CuNi$_2$Ti (#119) was studied in HSE12s, where its calculated band gap equals 0.00 eV. Within RS-DDH, Pb$_2$SnO$_4$ (#1) is found to have a calculated band gap of 3.17 eV. CuGdO$_2$ (#194) (at 4.5 GPa) was studied in HSE06+SOC, where its calculated band gap equals 3.82 eV. Within r²SCAN+SOC, HgZnPt$_2$Hf$_2$ (#2) is found to have a calculated band gap of 0.00 eV.